We ran DFT (r2SCAN) on an O atom (bonded to 1 In and 2 Ga; 2.89 Å from the defect) at an O vacancy (charge +2; the missing O was bonded to 2 In and 1 Ga; nearest metals In at 2.3 Å, Ga at 2.9 Å, In at 3.0 Å, Ga at 3.7 Å and Ga at 3.8 Å) in InGaZnO4 with an amorphous structure (remark: not checked against measurements; a learned potential made the glass; without the cell's charged background, about 0.2 eV higher per unit of positive charge; with the core hole its sign may differ) and found that its O 1s BE shift (initial state only) vs. mean O BE of the defect-free film is 0.22 eV and its O 1s binding energy shift in the initial-state approximation, relative to the same atom without the defect is 0.47 eV.
We ran ωB97M-V//r²SCAN+rVV10 on the reaction [C2H5O]* + HfCl4 → Cl* + [C2H5O]HfCl3 at a full inhibitor layer of ethanol (bound by EtOH + OH* → C2H5O* + H2O; 4.7 per nm²) on amorphous Ta2O5 with 4.7 OH per 100 Å² of surface (1.27 nm² supercell) (remark: not checked against measurements; one patch of a glass that a learned potential made; the slab has a lower form) and found that its reaction energy from the separated reactants to the separated products is 0.09 eV.
When Sc-doped wurtzite AlN (16.7% of cations replaced), dopants in full columns along [0001] (Al40Sc8N48 supercell, cell shape and volume relaxed to zero stress) is calculated with DFT (PBEsol), the ε_11^S (static, ⊥ c) is 9.21 and the static dielectric constant parallel to c at constant strain, ε_∥^S is 11.70.
When a Zn atom (with a share of the trapped electrons; neighbours O at 1.94, 1.94 and 2.03 Å; nearest metal In at 2.68 Å; 1.68 Å from the defect) at an O vacancy (charge 0; the missing O was bonded to 1 In and 4 Zn; nearest metals Zn at 1.7 Å, Zn at 1.7 Å, In at 2.3 Å, Zn at 2.3 Å and Zn at 2.4 Å) in amorphous indium-zinc oxide (1:5 In:Zn) is calculated with HSE06 on r²SCAN geometries (remark: such values missed their lab check; a learned potential made the glass; it may ionize in a larger cell; the sign means little, as η is near 1), the ⁶⁷Zn NQCC (C_Q) is -17.1 MHz and the quadrupolar asymmetry is 0.99.
When the gas-phase ion-pair formation e⁻ + Fe(O2CH) → Fe⁺ + O2CH⁻ + e⁻ is calculated with B2GP-PLYP-D3(BJ)//ωB97X-D3(BJ) (remark: not checked against measurements; a ground state's spin is unsure), the thermodynamic threshold energy at 0 K is 8.01 eV.
When the reaction cyclo[CH(SiCl)CHCHCHCH]* → (Cp)* + SiCl* on Si-terminated tetragonal MoSi2(112) is calculated with harmonic transition-state theory on rev-vdW-DF2 (remark: this method missed its lab check on barriers; the surface itself rearranges; a lower minimum than the products' lies just after the saddle), the log10 k_b (s⁻¹ per site, unit coverages) at 300 °C is 9.4.
We ran r²SCAN+rVV10//rev-vdW-DF2 on the reaction SiH3F* → SiH3* + F* on Si-terminated TaSi2(10-12) (remark: not checked against measurements) and found that its reaction energy for separately adsorbed reactants and products is 0.03 eV.
When N2H4 on the (111) surface of iridium precovered with 3.9 NH species per nm² (surface cell area 1.03 nm²) is calculated with rev-vdW-DF2 (remark: this method missed its lab check on clean surfaces; the layer has a lower arrangement that the search missed; the search may have missed a lower arrangement of the layer), the adsorption energy E_ads (negative = bound) is -1.24 eV and the adsorption energy difference from the bare surface (positive if weaker) is 0.49 eV.
We ran DFT (PBEsol) on substitutional P on the W site at the 1/2⟨111⟩ edge dislocation in cubic W in Im-3m (b = 1/2⟨111⟩, line direction ⟨112⟩, slip plane (110), defect spacing of 7.7 Å along the line) and found that its nearest-neighbor distance of P at the dislocation core is 2.39 Å, its Löwdin charge on P at the dislocation core is -0.05 e, its lowest-energy site to core center distance is 1.0 Å and its excess Voronoi cell volume at its preferred segregation site in the solute-free core is -2.8 %.
When an As atom occupying an O lattice site (AsO) in wurtzite BeO in P63mc (-1 charge state, 1 × 10²⁰ defects per cm³, excluding scattering by free carriers, isotropic average) is calculated with PBEsol (partly with r²SCAN force constants) + T-matrix and Boltzmann transport (remark: the same calculation in r2SCAN missed its lab check on dopants that give free carriers; the defect's scattering is probably a little low; the change in the bonds probably reaches beyond the atoms calculated), the lattice thermal conductivity reduction at 300 K is 62 % and the added lattice thermal resistivity Δ(1/κ_L) at 300 K is 4.4 m K/kW.
When the reaction HCl(g) → Cl(surface) + 1/2 H2(g) on initially bare Al(111), after adsorbing 1.2 Cl per nm² (0.83 nm² cell) is calculated with RPBE//r²SCAN+rVV10 (remark: r2SCAN+rVV10 missed its lab check), the coverage-averaged reaction energy, 0 → this coverage is -0.97 eV.
When the band of the antisymmetric deformation of CH3 bonded to C (2 modes per cell) at the reacting site after the step EtSH → SEt* + H* (EtSH dissociates at a bond to H) on bare cobalt (0001) substrate (cell area 0.8 nm²) is calculated with r²SCAN+rVV10 (remark: such values missed their lab check in r2SCAN+rVV10; the product may have lower forms), the harmonic vibrational frequency (intensity-weighted average) is 1468 cm-1 and the harmonic frequency with H replaced by D is 1057 cm-1.
We ran transition-state theory on CCSD(T)//PBE0-D3(BJ) with Lindemann falloff on the gas-phase reaction AlH(N(CH3)2)2 → AlH2(N(CH3)2) + CH3NCH2 (remark: the same calculation in ωB97M-V missed its lab check on main-group rates) and found that its log10(k/s⁻¹) at 300 °C and 100 Pa N2 is -3.4.
When a Si atom (in C3H9Si; bonded to 3 C, and to N of the surface) of the adsorbed product of the step N-H* + SiMe3(NMe2) → N-SiMe3* + HNMe2 on aminated monoclinic HfO2(001), with 3.8 bridging NH2 and 3.8 bridging OH per nm² (coverage 0.95 per nm²) is calculated with PBEsol ΔSCF on r²SCAN+rVV10 geometries (remark: not checked against measurements; the surface is metastable, as it has a lower form; the product may have lower forms), the Si 2p3/2 core-electron binding energy shift (ΔCEBE) from Si attached to N and 3 C in an isolated Me3SiNMe2 molecule is -1.19 eV.
When a Ru atom occupying a Zn lattice site (RuZn) in sphalerite ZnSe is calculated with DFT (r2SCAN) (remark: this charge state isn't settled), the distance between Ru and its nearest neighbor Se in the 0 charge state is 2.45 Å and the Ru off-site displacement, q = 0 is 0.01 Å.
We ran r²SCAN + a wind-force scattering model on the exchange of a host Pt atom with a neighboring Pt vacancy in orthorhombic PtSi in Pnma (jump vector (0.01, -0.5, -0.38) in fractional coordinates, jump length 2.9 Å) (remark: this method missed its lab check; the crystal distorts easily, so it may depend on the cell; its sign is often wrong in transition metals) and found that its K (= Z*_w·ρ, j ∥ jump direction, negative along the electron flow) is -275 μΩ·cm.
When Ca/Ta co-substituted wurtzite AlN with cation-site fractions of 8.33% Ca and 4.17% Ta (fully relaxed, single Al42Ca4Ta2N48 SQS) is calculated with hybrid DFT (HSE06) (remark: this method missed its lab check), the theoretical E_gap (counting any defect levels) is 3.83 eV.
When the gas-phase dissociative electron attachment e⁻ + TeH(SiH3) → TeH + SiH3⁻ is calculated with ωB97M-V//ωB97X-D3(BJ) (remark: not checked against measurements), the thermodynamic threshold energy at 0 K is 1.18 eV.
We ran HSE06 ΔSCF on r²SCAN geometries on an O atom (of a hydroxyl; neighbours In at 2.15 Å (which has 6 O), In at 2.16 Å (5 O), In at 2.64 Å (6 O); H at 0.970 Å; 0.97 Å from the defect) at interstitial H (charge +1; as a hydroxyl; nearest metals In at 2.5 Å, In at 2.6 Å, In at 2.9 Å, In at 3.2 Å and Zn at 3.2 Å) in amorphous In-Zn oxide (In:Zn = 1:1) (remark: a learned potential made the glass; includes a lasting rearrangement of the glass; without the cell's charged background, about 0.2 eV higher per unit of positive charge) and found that its core-electron binding energy shift ΔCEBE of O 1s from the O mean in the defect-free film is 2.20 eV.
When the reaction BH3(g) → BH2* + H* (dissociative adsorption) at the two atoms of one dimer (bare Si and bare Si) on clean silicon (001) 2×1 surface with one germanium atom in the nearest like top-layer site not bonded to the site (2.36 nm² surface cell) is calculated with r²SCAN+rVV10, the TS distance between the B and Si atoms that become bonded is 1.97 Å, the TS distance between the H and Si atoms that become bonded is 1.52 Å, the TS bond length of the B–H bond that is cleaved is 1.94 Å and the lower bound on the imaginary mode frequency at the first-order saddle point is 279 cm-1.
We ran r²SCAN with HSE06 band edges on Ni at an interstitial site (Ni(i)) in monoclinic Ga2O3 (remark: a lower state may be missing; a further charge may be stable) and found that its lowest stable net charge is 0.00 e.
We ran r²SCAN-D4/SMD//B3LYP-D4 with no outer waters on the aqueous conversion of [Ce(C2H5O7P2)(OH)(H2O)5]⁻ (square antiprismatic, doublet, ligand bound by 2 phosphoryl O, protonated at alcohol O and phosphoryl O) to [Ce(C2H5O7P2)(OH)(H2O)3]⁻ (octahedral, doublet, ligand bound by 2 phosphoryl O, protonated at alcohol O and phosphoryl O) (balanced by liquid water; ligand, in any protonation state: 1-hydroxyethane-1,1-diphosphonate) (remark: not checked against measurements; Ce's f orbital was held fixed, which can move it by several kJ/mol) and found that its ΔG°(25 °C) is -6.9 kJ/mol.
We ran r²SCAN + Landauer transport on S at the grain boundary of a Σ3 (110) twist bicrystal of bcc Mo (substituted for Mo, areal solute concentration 2.37 atoms/nm²) (remark: this method missed its lab check on pure metals' clean boundaries; the solute changed the boundary's structure; may not be converged) and found that its change in specific resistance relative to the clean grain boundary is 0.149 fΩ m², its area-specific resistance is 0.909 fΩ m², its mean electron reflectance is 51.3 % and its Landauer G/A is 0.5637 ×10¹⁵ S/m².
We ran ωB97X-D3(BJ) on gaseous SnOI⁻ (singlet, anion of: iodooxotin) and found that its q_Hirshfeld(Sn) is 0.10 e, its q_Hirshfeld(O) is -0.62 e and its q_Hirshfeld(I) is -0.48 e.